First-principles data

- cesium scandium iodide CsScI4 [I41/a]: r2SCAN+rVV10 net magnetic moment 0.00 μB per atom
- sodium barium arsenide Na4BaAs2 [R-3m]: a fit to the RPA's screening (on r2SCAN's bands) inverse range of the screening 1.05 Å⁻¹